Q: What does DFT-HSE06 give for a Ga dangling bond (backed by three N) with added F near the interface of SiO2 on the polar faces of GaN (0.7 Å into the GaN from interface 1, the Ga face, (0001), of GaN against SiO2) (remark: one site in one model; the site was built around H, so may be tight; a lower structure may be missing; not checked against measurements)?
A: The binding energy (positive if bound) relative to interstitial F 4.9 Å into the GaN (Fermi level at mid-gap of GaN) is 3.51 eV and the binding energy (positive if bound) relative to interstitial F 4.9 Å into the GaN (Fermi level at the CBM of GaN) is 3.30 eV.